First-principles data

Crystal & System & Functional & Remark & Result \\
\hline
N in place of O at the interface of Au(001) on β-Ga2O3(100) & 2.83×10¹⁴ per cm² & DFT-HSE06 & an idealized interface; the same calculation in r2SCAN failed its lab check on Si and Ge & segregation energy E_seg from the β-Ga2O3 bulk to the interface -1.49 eV; ΔΦ_Bn (doped − undoped) 0.68 eV \\
Fd-3m CoCr2O4(110) on Pnma LaScO3(001) & - & r²SCAN+rVV10 & - & ideal work of separation (W_sep) 2.89 J m-2; minimum distance across the interface d_min 1.88 Å; potential step due to the interface dipole 0.66 eV \\
monolayer MoxW1−xTe2 (x = 0.25) stacked on monolayer PtS2 & - & r²SCAN+rVV10 with HSE06 band edges & - & CBO (top layer relative to the bottom layer) 0.556 eV \\
P63/mmc Sm(0001) on F-43m CdTe(110) & - & r²SCAN+rVV10 & - & minimum distance across the interface d_min 3.08 Å; potential step due to the interface dipole -1.00 eV \\
Rh(001)/GaN(11−20) & - & r²SCAN+rVV10 with HSE06 band edges & - & electron injection barrier 1.61 eV \\
Si2N2O(010)/Ni(111) & - & r²SCAN+rVV10 & this method missed its lab check & out-of-plane electronic dielectric constant of the film 3.27 \\
LaZn(110)/Y2SiO5(20-1) & - & r²SCAN+rVV10 & this method failed a lab check: work of separation & ideal work of separation (W_sep) 1.53 J m-2 \\
NiSb2(010) deposited on 4H SiC(11-20) & - & r²SCAN+rVV10 with HSE06 band edges & this method failed a lab check: a barrier's change between two metals on one substrate & electron injection barrier 1.67 eV; hole injection barrier 1.47 eV \\
Sb2S3(100) deposited on ZnGeP2(110) & - & r²SCAN+rVV10 with HSE06 band edges & - & VBO (film relative to the substrate) -0.52 eV; CBO (film relative to the substrate) -0.60 eV \\
Mo3Te4(10-11)/CdP2(010) & - & r²SCAN+rVV10 & this method failed a lab check: work of separation & ideal work of separation (W_sep) 0.63 J m-2 \\
Zn in place of Al, Ga or In at the interface of In0.5Al0.5P on In0.5Ga0.5P(001) & 0.78×10¹⁴ per cm² & DFT-r2SCAN & - & energy of segregation to the interface from within In0.5Ga0.5P 0.04 eV; energy of segregation to the interface from within In0.5Al0.5P -0.17 eV \\
HfB2(10-11)/In5Cl9(10-11) & - & r²SCAN+rVV10 & - & minimum distance across the interface d_min 2.54 Å; potential step due to the interface dipole -0.96 eV \\
Ta5Ge3(110)/A15 W(110) & - & r²SCAN+rVV10 & - & ideal work of separation (W_sep) 5.49 J m-2; minimum distance across the interface d_min 2.51 Å; contact potential across the interface 0.00 eV \\
Ir2P(100) deposited on HfS3(001) & - & r²SCAN+rVV10 with HSE06 band edges & this method failed a lab check: a barrier's change between two metals on one substrate & electron injection barrier 0.51 eV; hole injection barrier 1.43 eV \\
IrGa on AlSb(001) & - & DFT-r2SCAN & - & specific interfacial energy 0.23 J m-2 \\
Pt(111) contact to HfS2 monolayer & - & r²SCAN+rVV10 & the sheet didn't stay whole & rigid work of separation 1.623 J m-2; interfacial spacing 2.26 Å; contact work function 5.850 eV; vacuum level shift on adding the 2D layer -0.385 eV \\